Calculated properties

Calculations on P impurity at the Σ19 (331)/[11̄0] symmetric tilt boundary of fcc Cu (substitutional solute on the Cu site, 3.59 atoms nm⁻²) with DFT (r2SCAN) yield a shortest P-Cu distance of 2.34 Å, a shortest P-P distance of 2.53 Å, a Bader charge of the P solute of -0.47 e and an expansion normal to the boundary, relative to the clean one of 0.01 Å.
Calculations on the reaction O-SiH2(NEt2)* + H2 → O-SiH3* + HNEt2 (co-reactant's ligand exchange; following O-H* + SiH2(NEt2)2 → O-SiH2(NEt2)* + HNEt2; the grafted Si is bonded to one O of the surface) on (101) face of α-cristobalite (SiO₂) bearing 4.9 single silanols (≡Si–OH) per square nanometre (1.63 nm² supercell) with transition-state theory on RPBE//r2SCAN+rVV10 (remark: r2SCAN+rVV10 missed its lab check on barriers; a lower path may exist) yield a log10 of the rate of crossing the barrier in s⁻¹ (from the gas at 1 Torr, per free site, 100 °C) of -23.3, a log10 of the rate of crossing the barrier in s⁻¹ (from the gas at 1 Torr, per free site, 200 °C) of -17.5, a log10 of the rate of crossing the barrier in s⁻¹ (from the gas at 1 Torr, per free site, 300 °C) of -13.8 and a log10 of the rate of crossing the barrier in s⁻¹ (from the gas at 1 Torr, per free site, 400 °C) of -11.2.
With r2SCAN + harmonic transition-state theory, we obtain for Pᵢ migration in Ti₂N [#136] (P on the N site with that atom kicked out in the ground state, along the fastest diffusion direction, [001], PH₃ and H₂ at 1 bar each, assuming a dilute solution and no compound formation) (remark: not checked against measurements; the lowest interstitial has a host atom off its site, which may take a high barrier to reach; in the undisturbed crystal it would dissolve less, bind to vacancies more strongly and perhaps move faster; one saddle of the network is mostly a move of host atoms, with an assumed prefactor; a lower path may have been missed; reaching this path from the most stable site may cost more; beyond the dilute limit, so only a formal value) a log10 of the permeability in atoms/(m s) (800 °C) of 16.2.
Calculations on the cyclo[CCH₂CH₂CHCCH₂CHCH] surface species on rhodium (100) with optB88-vdW//rev-vdW-DF2 (remark: the same calculation in rev-vdW-DF2 missed its lab check) yield a formation energy (against CH4(g) and H2(g)) of 6.35 eV.
Calculations on a complex of a Si vacancy and Sc substituting for Si in 4H-SiC (hk configuration on Si sites, total magnetic moment 3 μ_B for q = -2 and 2 μ_B for q = -3) with hybrid DFT (HSE06) (remark: the same atoms are lower as another defect; the spin is unsure; the pair isn't bound at some charges; such barriers missed their lab check, and real ones can be far lower) yield a Marcus capture barrier (electron capture at charge -2) of 0.02 eV.
Calculations on an O atom (bonded to 2 Ga and 2 Zn; 3.89 Å from the defect) at interstitial H (charge +1; as a hydroxyl; nearest metals Zn at 2.3 Å, Zn at 2.4 Å, Zn at 2.4 Å, Ga at 2.6 Å and Zn at 3.1 Å) in amorphous Ga-Zn oxide (Ga:Zn = 1:5) with HSE06 on r2SCAN geometries (remark: such values missed their lab check; a learned potential made the glass; includes a lasting rearrangement of the glass) yield a quadrupole coupling C_Q of ¹⁷O of 3.17 MHz.
With r2SCAN+rVV10 on rev-vdW-DF2 geometries, we obtain for an ordered monolayer of the phosphonic acid C6H7O3P (R-PO(OH)2 → RPO3H* + ½ H2, R = phenyl) on pristine ZrN(100) (areal density 3.82 nm⁻², 2-molecule supercell) (remark: not checked against measurements) a reaction energy per molecule (from the uncoated surface and the gas, negative if favourable) of -4.51 eV and a work function of the uncoated surface of 2.29 eV.
Calculations on wz-CdSe (P6_3mc) with 1.39% In substitution on the Cd sublattice, 2.4×10²⁰ cm⁻³ (periodic doping, neutral charge state, lattice vectors held at pristine r2SCAN+rVV10 values, SOC off) with DFT (r2SCAN) (remark: not checked against measurements) yield a Fermi level above the conduction band edge of 0.795 eV.
Calculations on a complex of a Mg vacancy and Al substituting for Mg in MgO (charge 0, spin 1/2, about Cs symmetry, nucleus: O with 5 Mg at 2.00 to 2.07 Å, 3.05 Å from the atom with the most spin, mean of 2 alike) with hybrid DFT (HSE06) (remark: HSE06, which gave the structure, may spread the hole too far; its structure isn't quite that of the measured centre) yield a principal ¹⁷O hyperfine value (smallest in size) of 2.32 MHz, a principal ¹⁷O hyperfine value (middle in size) of 2.33 MHz, a principal ¹⁷O hyperfine value (largest in size) of -16.0 MHz and a core-polarization part of the isotropic ¹⁷O hyperfine coupling of 4.99 MHz.
Calculations on Cl-substituted InAs (F-43m, As-site dopant fraction 6.25%, dopant concentration 1.1×10²¹ cm⁻³) (periodic array of neutral dopants, at the undoped r2SCAN+rVV10 lattice, site symmetry mm2, no spin-orbit coupling) with LAK on r2SCAN geometries (remark: not checked against measurements; the host is distorted throughout the cell; the conduction band edge is ill-defined) yield a shift on doping of the lowest level into which the conduction band edge splits of -1.110 eV, a spectral weight of the lowest level into which the conduction band edge splits of 20 %, a shift on doping of the second-lowest level into which the conduction band edge splits of 0.383 eV and a spectral weight of the second-lowest level into which the conduction band edge splits of 58 %.
Calculations on a Zn atom (bonded to 4 O; 3.98 Å from the defect) at an O vacancy (charge +2; the missing O was bonded to 4 Zn; nearest metals Zn at 2.0 Å, Zn at 2.1 Å, Zn at 2.3 Å, Zn at 2.5 Å and Zn at 3.3 Å) in amorphous indium-zinc oxide (1:5 In:Zn) with DFT (r2SCAN) (remark: such values missed their lab check; a learned potential made the glass; includes a lasting rearrangement of the glass) yield a quadrupole coupling C_Q of ⁶⁷Zn of 7.4 MHz and a field-gradient asymmetry η of 0.41.
With DD-PBE0 on HSE06 geometries, we obtain for Ta substituting for Hf in HfO₂ [#29] (charge -2, spin 1/2, about C1 symmetry, nucleus: Ta with 6 O at 2.06 to 2.37 Å, part of the defect and with the most spin) (remark: this charge is never the stable one; the electron may be partly the host's own) a net spin on the atom (in its Voronoi cell) of 0.626 electrons.